First-principles data

amorphous form of ZrF4, reaction Zr* + 4 F* + 2 H2(g) → Zr vacancy + ZrH2F2(g) + 2 HF(g) at a top Zr atom (originally bonded to 6 F), 1.39 nm² cell; rev-vdW-DF2//r2SCAN+rVV10 (remark: r2SCAN+rVV10 missed its lab check on which materials etch; one site of one small amorphous model); overall reaction energy per atom removed: 6.94 eV